Computed values

Within DFT (r2SCAN), a (001)-oriented Ca2Ni surface in Cmcm (slab thickness = 9.9 Å) is found to have a surface energy γ of 0.71 J/m2.
La2Cu3Al in P63/mmc was studied in r2SCAN+SOC, where its D(E) averaged from about 0.4 eV below to about 0.4 eV above EF equals 0.467 states/eV per atom.
MoRh4 in I4/mmm was studied in vdW-DF-cx, where its computed bandgap equals 0.00 eV.
BaZnGa in Pnma was studied in vdW-DF-cx (remark: doubtful: it includes the strain energy of another functional's geometry), where its formation energy per atom equals -0.39 eV atom⁻¹.
Within DFT (r2SCAN), a (100)-oriented Sc2Pd2Ag surface in P4/mbm (slab thickness = 3.7 Å) is found to have a vacuum work function of 3.82 eV.
Within PET-MAD-S 1.6 (machine-learned potential), Sr2Mg6Sn3 in P-62m is found to have a formation energy per atom of -0.38 eV atom⁻¹.
Within PET-OMat-S (machine-learned potential), substitutional Y in diamond cubic tin (1 of 32 replaced) is found to have a ΔE_sub of 0.61 eV.
Within DFT (r2SCAN), the (11-20) surface of Sr2P in R-3m (8.9 Å film) (remark: doubtful: the gap is so narrow that the bands may be crossed or inverted) is found to have a computed smallest direct gap of 0.307 eV.
Within DFT (PBEsol), LaIrCoO6 in P312 is found to have a mean atomic volume of 12.5 Å³/atom.
Within DFT (r2SCAN), a (100)-oriented Cs4Cl3Br surface in I4/mmm (slab thickness = 10.5 Å) is found to have an ionization energy of 5.83 eV.
N replacing S in a sheet of tantalum disulfide (TaS2) (doped with 7.14% nitrogen) was studied in r2SCAN+SOC (remark: doubtful: the average over energy may be far from the value at the Fermi level itself, and can even change the other way), where its D(E) averaged from about 0.4 eV below to about 0.4 eV above EF equals 0.252 states/eV per atom.
As replacing Si (10-fold site) in Co2AuSi4 in R-3m (1 of 16 replaced) was studied in PET-OMat-S (machine-learned potential), where its ΔE_sub equals 0.79 eV.